DFT results

rSCAN predicts that a Fe_Si center in TaSiC2 in P6_3mc (1 in 8) (remark: doubtful: it includes the strain energy of another functional's geometry) has an energy of substitution of 1.09 eV.